transition-state theory on r2SCAN+rVV10 run on low-k organosilicate glass (SiCOH) with a 2:3 CH3:Si ratio (Si27C18O45H54 supercell), reaction Si-CH3 + HCl → Si-Cl + CH4 of one molecule with one Si-CH3 bond, single site chosen for a low-energy product: bond length 1.85 Å, Si under attack with 3 O and 1 C neighbors, departing C with 3 H and 1 Si neighbors and angles to the bond of 111°, 111° and 111° (remark: not checked against measurements; the glass is a bond-switching model; no tunnelling or back reaction) finished: base-10 logarithm of the ZPE-inclusive rate prefactor in s⁻¹ at 900 °C = 12.3
transition-state theory on r2SCAN+rVV10 run on Si36N22C28H54 model of a-SiCN:H at 39 at% H, reaction Si-H + HCl → Si-Cl + H2 of one molecule with one Si-H bond, at one 1.49 Å Si–H bond selected for a low transition-state energy, attacked Si coordinated by 1 H, 1 N and 2 C, leaving H by 1 Si (remark: not checked against measurements; the glass is a bond-switching model; no tunnelling or back reaction) finished: base-10 logarithm of the ZPE-inclusive rate prefactor in s⁻¹ at 25 °C = 12.9, log10 of the reaction rate constant k in s⁻¹ at 400 °C, starting from the molecular precursor state beside the bond = 4.5, log10(r/s⁻¹) for the per-bond rate r at 400 °C and an equilibrium gas pressure of 1 bar = 0.6, base-10 logarithm of the ZPE-inclusive rate prefactor in s⁻¹ at 400 °C = 12.8, log10 of the reaction rate constant k in s⁻¹ at 900 °C, starting from the molecular precursor state beside the bond = 8.0, log10(r/s⁻¹) for the per-bond rate r at 900 °C and an equilibrium gas pressure of 1 bar = 3.2